{"compound": "Co at the (10-13)[1-210] symmetric tilt boundary in hexagonal close-packed Ru", "system": "1.5 solutes per nm² of boundary", "method": "DFT-PBEsol", "remark": "the same calculation in r2SCAN missed its lab check", "segregation energy at the most stable site, relative to the most stable site in bulk Ru (negative = bound) [eV]": -0.27}